Calculated properties

compound & symmetry & case & method & lowest zone-center optical phonon frequency (negative if imaginary) [cm-1] \\
\hline
Cs5CuO2Te & P4/mmm & at 1 GPa & r²SCAN & 34.65 \\